DFT results

* monoclinic ZrO2 (P21/c), Cl on O's site next to interstitial O, charge -2, spin 1/2, on the O site with 3 Zr at a mean 2.09 Å, about C1 symmetry: hybrid DFT (HSE06) integrated spin density summed over all Cl sites 0.01 electrons, integrated spin density summed over all O sites 0.27 electrons, integrated spin density summed over all Zr sites 0.71 electrons